Simulation summary

| Formula | Space group | System | Theory | 100 × F_cubic/F_harmonic at classical thermal displacements | Four-phonon scattering as a percentage of all scattering of heat-carrying phonons | Percent of lattice heat conduction due to interband phonon tunneling |
|---|---|---|---|---|---|---|
| SrCaLaSbO6 | Pc | at 300 K | r2SCAN | 15 | 10 | 11 |
| BaAu₂SnS₄ | #23 | at 600 K | r2SCAN+rVV10 | 30 | 23 | 20 |
| Gd₃CdAlS₇ | #173 | at 300 K | r2SCAN | 18 | 6 | 17 |
| MgGa₂TeO₆ | #15 | at 600 K | r2SCAN | 22 | 9 | 16 |
| BaSrMgS3 | Pnma | at 600 K | r2SCAN+rVV10 | 26 | 11 | 18 |
| AgCuAl₂Te₄ | #82 | at 300 K | r2SCAN+rVV10 | 21 | 21 | 2 |
| Sr2Ca3As4 | P21/c | at 600 K | r2SCAN+rVV10 | 26 | 18 | 27 |
| AgAlSiSe₄ | #82 | at 600 K | r2SCAN+rVV10 | 25 | 23 | 13 |
| wurtzite zinc telluride | #186 | at 300 K | r2SCAN+rVV10 | 22 | 22 | 0.00 |
| NiSiF6 | R-3 | at 600 K | r2SCAN+U | 20 | 19 | 9 |
| CoNiSi4 | P4/mmm | at 600 K | r2SCAN | 21 | 10 | 2 |
| DyNbO4 | C2/c | at 300 K | r2SCAN | 14 | 7 | 8 |
| CaRh₂B₂ | #70 | at 300 K | r2SCAN | 15 | 4 | 2 |
| orthorhombic Y₃Ge₅ | - | at 600 K | r2SCAN | 28 | 18 | 44 |
| Rb₂In₂As₂O | #12 | at 300 K | r2SCAN+rVV10 | 22 | 13 | 6 |
| ordered inverse spinel magnesium orthostannate | #91 | at 600 K | r2SCAN | 21 | 5 | 9 |